Computed values

With MACE-MPA-0 (machine-learned potential), we obtain for HfRuTi2O8 (space group C2/m, No. 12) an average volume per atom of 11.3 A^3/atom.
Calculations on Mg2Ge2N3Cl3 (space group R3) (+3.6% biaxial strain in the (10-10) plane, other dimensions held) with mBJ yield a theoretical band gap of 2.83 eV.
With r²SCAN, we obtain for Pb8S3Se5 (space group Pm, No. 6) (remark: doubtful: the cells may differ in a second way, such as a distortion that only some of them made, so their differences needn't come from the stated change) a theoretical band gap of 0.67 eV.
Calculations on TiNbMo2 (space group Imm2, No. 44) (+1.6% biaxial strain in the (001) plane) with DFT-LDA yield a DOS within ~0.2 eV of EF of 0.923 states/eV per atom.
With GGA-PBEsol, we obtain for ScSbO4 (space group I41/amd, No. 141) (on the lattice of ScPO4) (remark: without LO-TO splitting) a top zone-centre optical mode of 1120 1/cm.
Calculations on Ge3N4 (space group P31c) (+2% uniaxial strain along [0001]) with GGA-PBE yield an effective mass of electrons of 0.23 m₀.
Calculations on Au3CuSn2 (space group Immm, No. 71) with PET-OMAD-S (machine-learned potential) yield an average volume per atom of 18.8 A^3/atom.
Measurements on CdS (P63mc) find a static permittivity of 9.5 (298 K). With GGA-PBEsol, we obtain for wurtzite cadmium sulfide (remark: doubtful) a static εr of 9.6.